low-density amorphous structure of InGaZnO4 at 4.75 grams per cubic centimetre, Zn atom (bonded to 4 O; 3.67 Å from the defect) at interstitial H (charge +1; as a hydroxyl; nearest metals In at 2.6 Å, In at 2.6 Å, Zn at 3.7 Å, Zn at 3.7 Å and Zn at 3.8 Å) / HSE06 on r2SCAN geometries (remark: such values missed their lab check; a learned potential made the glass) / ⁶⁷Zn quadrupolar coupling constant C_Q -16.7 MHz